Calculated properties

1. AuZn2Al6 in P-62m: r²SCAN resistivity from phonons at 300 K (in the basal plane) 18.38 μΩ cm, resistivity from phonons at 300 K (along c) 11.06 μΩ cm, electron-phonon coupling constant λ 0.619, electrons' mean free path at 300 K 8.403 nm
2. Zn2CdSTe2 in I-4m2, -1.5% [001] uniaxial strain: Stillinger-Weber (force field) energy relative to the unstrained cell 0.899 meV/atom, uniaxial stress, positive in tension -0.704 GPa
3. AgCuSc2 in P4/mmm: PET-OMAD-S (machine-learned potential) (remark: doubtful: the cell and its end members may not have kept one structure) energy of mixing from ScAg and ScCu in the Pm-3m structure 27.48 meV/atom
4. HfZrSnS6 in R3: DSH computed band gap 1.55 eV
5. Y2LaC3O9F3 in Amm2: LDA volume 10.9 Å³ per atom
6. AlCuAg2 in Pmmm: LAK (remark: doubtful: it relaxed to a cell whose proportions differ from the given one's by over 8%) energy of formation 0.10 eV per atom
7. MgLaCu2P2 in P-3m1: HSE density of states within about 0.2 eV of the Fermi level 0.228 states/eV per atom, shear modulus (Hill average) 38.85 GPa, Young's modulus (Hill average) 101.7 GPa, elastic constant C11 200.4 GPa, elastic constant C12 62.63 GPa, elastic constant C13 55.45 GPa
8. Zn2Ag3Ca in P6/mmm: PET-OMat-S (machine-learned potential) energy of formation -0.22 eV per atom
9. BaHfSe3 in R-3c: SOGGA11-X computed band gap 3.02 eV
10. Ga2AgTi3 in P4/mmm: HSE density of states within about 0.2 eV of the Fermi level 0.635 states/eV per atom
11. ZnMg2O3 in Immm, shear strain of +1.2% between the [010] and [100] directions: GGA-PBEsol (remark: without LO-TO splitting) top optical phonon 489 cm⁻¹
12. Ca2NH in P-3m1: GLLB-SC computed band gap 4.03 eV